amorphous SiO2 with 4.1 OH per nm², reaction O-H* + Mo(PhEt)2 → O-Mo(PhEt)(PhEt·H)* (Mo(PhEt)2 = bis(ethylbenzene)molybdenum) at a full inhibitor layer of acetic acid (bound by AcOH + OH* → C2H3O2* + H2O; 3.4 per nm²), less one molecule per cell,, 1.45 nm² cell; r²SCAN+rVV10 (remark: not checked against measurements; one patch of a glass that a learned potential made; the slab has a lower form); reaction energy (from the separated reactants to the adsorbed products): 0.68 eV
surface step RuO(OH)* + H* → RuO* + H<sub>2</sub>O* on the (10-15) face of ruthenium; r²SCAN+rVV10//rev-vdW-DF2 (remark: this method puts whole depositions too far uphill); reaction energy (each species adsorbed separately): 0.43 eV
the reaction SiIOCH(CH3)2* → CH3CH(CH3)O* + SiI* on Si-terminated C54-TiSi2(111); RPBE//rev-vdW-DF2 (remark: not checked against measurements); reaction energy (each species adsorbed separately): 0.38 eV
the reaction Zn(C2H5)* + IrF6* → Zn(C2H5)F* + IrF5* on Ir(111); optB88-vdW//rev-vdW-DF2 (remark: this method puts whole depositions too far uphill); reaction energy (each species adsorbed separately): -0.88 eV
the reaction Mo(CH2CHCH2)* + H* → Mo* + CH3CHCH2* on Mo(321); RPBE//rev-vdW-DF2 (remark: this method puts whole depositions too far uphill); reaction energy (each species adsorbed separately): 0.72 eV
surface reaction W(C<sub>2</sub>H<sub>5</sub>)F<sub>3</sub>_ads → W(C<sub>2</sub>H<sub>5</sub>)F<sub>2</sub>_ads + F_ads on single-crystal W(110); r²SCAN+rVV10//rev-vdW-DF2 (remark: this method puts whole depositions too far uphill); reaction energy (each species adsorbed separately): -0.15 eV
reaction Rh(cyclo[CH2CH2CHCHCH2CHCHCH])(Cp)* → Rh(Cp)* + cyclo[CH2CH2CHCHCH2CHCHCH]* on Rh(111); RPBE//rev-vdW-DF2 (remark: this method puts whole depositions too far uphill; a bond is so stretched that an adsorbate may be little more than its pieces); reaction energy (each species adsorbed separately): -0.64 eV
cleavage of CH<sub>2</sub>CHCH<sub>2</sub>* into CH<sub>2</sub>CH* and CH<sub>2</sub>* on PtSi(011) terminated by Si (axis convention b < a < c); RPBE//rev-vdW-DF2 (remark: not checked against measurements); reaction energy (each species adsorbed separately): 0.71 eV